Simulation summary

| formula | symmetry | case | theory | result |
|---|---|---|---|---|
| Heusler MnCo$_2$Si | - | $\mathrm{Al_{Co}}$, 1/16 substitution | PBEsol+DMFT | largest lasting moment of a d shell in the paramagnet 3.299 μB; largest instantaneous moment of a d shell 3.499 μB |
| LaYRhCu(110) slab | F-43m, No. 216 | 9.9-Å-thick slab | PBEsol+DMFT | largest lasting moment of a d shell in the paramagnet 0.026 μB; largest instantaneous moment of a d shell 1.202 μB; mass enhancement of the quasiparticles 1.016 |